* zinc-blende AlP [F-43m]: PBEsol (partly with r²SCAN force constants) + Boltzmann transport (3- and 4-phonon and isotope scattering) (remark: only informally compared with measurements) lattice thermal conductivity at room temperature with a boundary scattering length of 20 nm 12.0 W/m-K, lattice thermal conductivity at room temperature with a boundary scattering length of 100 nm 28.5 W/m-K, lattice thermal conductivity at room temperature with a boundary scattering length of 1000 nm 57.0 W/m-K
* Si-I, Ta_Si defect, neutral, 1 unpaired electron, 1e20 defects/cm³: r²SCAN + T-matrix and Boltzmann transport (remark: this method missed its lab check; leaves out scattering by the defect's spin or reorientation; rough, as its electronic state depends on the k-points; sensitive to a small gap between the defect's levels) lattice thermal conductivity κL at room temperature in the mass-only approximation for defect scattering 61.0 W/m-K, κL (300 K, defect IFC perturbation only) 71.7 W/m-K
* monoclinic HfO2 [P21/c], interstitial Ni, charge +2, no free-carrier scattering, 1e20 defects/cm³, averaged over directions: HSE06 (partly with r²SCAN force constants) + T-matrix and Boltzmann transport (remark: the same calculation in r2SCAN missed its lab check on dopants that give free carriers; the defect's scattering is probably a little low; the host's anharmonic force constants fit less well than usual) lattice thermal conductivity at room temperature with a boundary scattering length of 20 nm 4.77 W/m-K, lattice thermal conductivity at room temperature with a boundary scattering length of 100 nm 7.27 W/m-K, lattice thermal conductivity at room temperature with a boundary scattering length of 1000 nm 10.1 W/m-K
* corundum-type Ga2O3, C_O defect, charge +4, C relaxed off the site, like an interstitial beside a vacancy, no free-carrier scattering, 1e20 defects/cm³, averaged over directions: HSE06 (partly with r²SCAN force constants) + T-matrix and Boltzmann transport (remark: the same calculation in r2SCAN missed its lab check on dopants that give free carriers) lattice thermal conductivity κL at room temperature in the mass-only approximation for defect scattering 14.7 W/m-K